DFT results

compound	symmetry	system	theory	result
9R-BaRuO3	-	substitutional Nb on the Ru site (site 1 of 2), substituted fraction x = 1/6	r2SCAN+D3(BJ)	density of electronic states g(E) within roughly 0.4 eV on either side of the Fermi level 0.509 states/eV per atom
A15 V3Pd	-	-	PBEsol	density of electronic states g(E) within roughly 0.4 eV on either side of the Fermi level 1.330 states/eV per atom
tetragonal ZrIrSb	P-42m	-	PBEsol	density of electronic states g(E) within roughly 0.4 eV on either side of the Fermi level 0.334 states/eV per atom; Hill shear modulus 61.98 GPa; polycrystalline Young's modulus (Hill) 163.5 GPa; C11 244.5 GPa; C12 105.8 GPa; C13 104.3 GPa
1T-PdTe2	-	-	MS-PBEl	density of electronic states g(E) within roughly 0.4 eV on either side of the Fermi level 0.448 states/eV per atom
rhombohedral Al8C3N4	R-3m	substitutional Ag on the Al site (next to 3 C), substituted fraction x = 1/24	LDA	density of electronic states g(E) within roughly 0.4 eV on either side of the Fermi level 0.114 states/eV per atom
Ca3Cu2Ga9	C2/m	-	PBEsol	density of electronic states g(E) within roughly 0.4 eV on either side of the Fermi level 0.264 states/eV per atom
tetragonal TiMoCo6Al4	I4/mmm	-	PBEsol	density of electronic states g(E) within roughly 0.4 eV on either side of the Fermi level 0.677 states/eV per atom; ΔE_mix vs. P4/mmm MoCo3Al2 and P4/mmm TiCo3Al2 32.16 meV/atom
orthorhombic Ca5Sn2Sb	Fmmm	substitutional Zn on the Sn site, substituted fraction x = 1/8	r2SCAN+SOC	density of electronic states g(E) within roughly 0.4 eV on either side of the Fermi level 0.394 states/eV per atom
CoNi7Ge4	Pm	-	AM05	density of electronic states g(E) within roughly 0.4 eV on either side of the Fermi level 0.492 states/eV per atom
Cu3Au-type PtCu3	-	-	r2SCAN	density of electronic states g(E) within roughly 0.4 eV on either side of the Fermi level 0.456 states/eV per atom
cubic AuAgSb	F-43m	-	PBEsol	density of electronic states g(E) within roughly 0.4 eV on either side of the Fermi level 0.320 states/eV per atom
tetragonal Zn2Ga	I4/mmm	neutral Zn antisite on the Ga site, 27-atom supercell	HSE06	density of electronic states g(E) within roughly 0.4 eV on either side of the Fermi level 0.195 states/eV per atom